First-principles data

When Sb₂SiS₆ (C2) is calculated with r2SCAN+rVV10, the V/N is 26.5 A^3/atom.
When NiFe2SiO6 (P-1) is calculated with r2SCAN+U, the V/N is 10.5 A^3/atom.
When ReTiSr₂O₆ (I4/m) is calculated with r2SCAN meta-GGA, the V/N is 12.2 A^3/atom.
When Cu₂Mn₂C (P3̄m1) is calculated with r2SCAN meta-GGA (remark: the magnetic order is undecided), the maximum on-site magnetic moment is 2.59 μB, the magnetization is 0.00 T, the absolute DOS spin polarization at E_F is 0.00 % and the energy gain of the FM state over the most stable alternative spin configuration is -1.6 meV per magnetic atom.